| Compound | Space group | System | Theory | Remark | Electron effective mass m* [m_e] |
|---|---|---|---|---|---|
| CsSnF2Br | Cm | - | GGA-PBEsol | doubtful | 0.92 |
| Sb₂SnTe₄Se | P1, No. 1 | - | MS-B86bl | - | 0.56 |
| ZrSnGeSiO8 | Pm | - | r²SCAN | - | 0.46 |
| Ti₂Ru₃Sb₂ | R3m, No. 160 | - | r2SCAN+SOC | - | 0.69 |
| SnGeS₂Se₂ | P2₁/m, No. 11 | two-dimensional (2D) nanosheet, 3L | r²SCAN | doubtful | 0.31 |
| SnTeS₄ | C2/m, No. 12 | two-dimensional (2D) nanosheet, 1-layer | LDA | - | 0.39 |
| Bi₂Sb₄S₄Te₅ | Cm, No. 8 | two-dimensional (2D) nanosheet, 1-layer | r2SCAN+D3(BJ) | - | 0.15 |
| Mg₂Al₃GaO₈ | Cm, No. 8 | - | r²SCAN | - | 0.36 |
| Tl₂MnBrCl₅ | I4mm, No. 107 | - | LDA | - | 0.59 |
| Cu₄Al₃GaO₈ | C2/m, No. 12 | - | r²SCAN | - | 0.63 |
| Li4Ba4Bi3Sb | I4mm | - | r²SCAN | doubtful | 0.57 |
| Cs₂TeCl₄Br₂ | I4/mmm, No. 139 | - | r²SCAN | - | 0.59 |
| K₂SrZn₂Se₃S | Cm, No. 8 | - | r²SCAN | - | 0.28 |
| Cd₄As₃P₅ | P1, No. 1 | - | GGA-PBEsol | - | 0.53 |
| MgV₂Cl₆ | C2/m, No. 12 | two-dimensional (2D) nanosheet, 1-layer | LDA | not the ground state; doubtful | 1.61 |
| Zr2TiS4Se2 | Cm | - | rVV10 | doubtful | 0.71 |